Calculated properties

non-crystalline Y2Si2O7, reaction Y-O + NH3 → Y-NH2 + H-O of one molecule with one Y-O bond, for cleavage of one typical Y–O bond of length 2.3 Å, Y center bound to 7 O, departing O bound to 1 Si and 3 Y, angles at O of 98°, 105° and 129° to the bond by PBE0-D3(BJ) on r2SCAN+rVV10 geometries (remark: not checked against measurements; a learned potential made the glass; the search is unsure in glasses with a metal) => encounter complex energy relative to the infinitely separated molecule and glass -0.13 eV
a-C:H (36 at.% H, C96H54), reaction C=C + NH3 → C(NH2)-CH of one molecule with one C=C bond, at one 1.35 Å bond picked for a low transition state and for a low product, with the attacked C bonded to 1 H and 2 C, and the double bond's other C to 1 H and 2 C at angles of 118° and 126° to the bond by r2SCAN on r2SCAN+rVV10 geometries (remark: not checked against measurements; the glass is a bond-switching model) => encounter complex energy relative to the infinitely separated molecule and glass -0.21 eV
phosphosilicate glass (P/Si molar ratio 0.125, simulated as Si32P4O74), reaction P=O + HCl → P(Cl)-OH of one molecule with one P=O bond, at a representative 1.45 Å P=O bond, attack at the P of the PO₄ unit with bonds of 1.45, 1.55, 1.55 and 1.59 Å, double-bond O linked to 1 P by r2SCAN+rVV10 (remark: not checked against measurements; the glass is a bond-switching model) => encounter complex energy relative to the infinitely separated molecule and glass -0.35 eV
amorphous SiO2 with one OH group to six Si (modelled as Si36O75H6), reaction Si-O + H2S → Si-SH + H-O of one molecule with one Si-O bond, at one 1.63 Å bond picked for a low transition state, with the attacked Si bonded to 4 O, and the leaving O to 2 Si at an angle of 136° to the bond by r2SCAN on r2SCAN+rVV10 geometries (remark: not checked against measurements; the glass is a bond-switching model) => encounter complex energy relative to the infinitely separated molecule and glass -0.11 eV
non-crystalline SiOₓ of composition x = 1.5 (Si44O66 cell), reaction Si-Si + HCl → Si-Cl + H-Si of one molecule with one Si-Si bond, one site selected for a low-lying transition state, d(Si–Si) = 2.38 Å, attacked Si with 3 O and 1 Si neighbors, leaving Si with 2 O and 2 Si, ∠ at the latter = 108°, 108° and 115° from this bond by PBE0-D3(BJ) on r2SCAN+rVV10 geometries (remark: not checked against measurements; the glass is a bond-switching model) => encounter complex energy relative to the infinitely separated molecule and glass -0.37 eV
non-crystalline Na2Si2O5, reaction Na-O + H2 → Na-H + H-O of one molecule with one Na-O bond, for cleavage of one typical Na–O bond of length 2.23 Å, Na center bound to 5 O, departing O bound to 1 Si and 3 Na, angles at O of 97°, 97° and 134° to the bond by r2SCAN+rVV10 (remark: not checked against measurements; a learned potential made the glass; the search is unsure in glasses with a metal) => encounter complex energy relative to the infinitely separated molecule and glass -0.16 eV
amorphous SiOCN network in which 11% of the atoms are hydrogen (simulation cell Si40O40N18C10H14), reaction Si-C + CH3OH → Si-OCH3 + H-C of one molecule with one Si-C bond, cleavage of one 1.91 Å bond chosen for a low-lying transition state, between an attacked Si bonded to 1 O and 3 C and a leaving C bonded to 4 Si at 106°, 107° and 122° to the cleaved bond by rev-vdW-DF2 on r2SCAN+rVV10 geometries (remark: not checked against measurements; the glass is a bond-switching model) => encounter complex energy relative to the infinitely separated molecule and glass -0.54 eV
Si-rich hydrogenated amorphous silicon nitride (a-SiN:H, 13 at.% H, Si52N56H16 supercell), reaction Si-Si + H2 → Si-H + H-Si of one molecule with one Si-Si bond, one site selected for a low-lying transition state, d(Si–Si) = 2.6 Å, attacked Si with 2 N and 2 Si neighbors, leaving Si with 1 N and 3 Si, ∠ at the latter = 109°, 112° and 126° from this bond by r2SCAN+rVV10 (remark: not checked against measurements; the glass is a bond-switching model) => encounter complex energy relative to the infinitely separated molecule and glass -0.11 eV